Calculated properties

Within r²SCAN+rVV10, the reaction B-N + HBr → B-Br + H-N of one molecule with one B-N bond in Si28B24N54C8H10 model of amorphous SiBCN with 8 at.% hydrogen (at one 1.45 Å bond picked for a low transition state, with the attacked B bonded to 3 N, and the leaving N to 1 H and 2 B at angles of 104° and 118° to the bond, in the product) (remark: the glass is a bond-switching model; the molecule splits at another bond first; the attacked bond doesn't fully break) is found to have a distance between the attacked B and the leaving N of 1.56 Å, a distance between the attacked B and the Br of the molecule of 2.21 Å, a distance between the attacking molecule's bromine and the transferring hydrogen of 2.70 Å and a d(N_leaving–H_transferred) of 1.03 Å.